r2SCAN run on CrMn (#227) finished: shear modulus G = 52.8 GPa, modulus of elasticity = 132 GPa
r2SCAN run on PdSn (Pnma) finished: shear modulus G = 40 GPa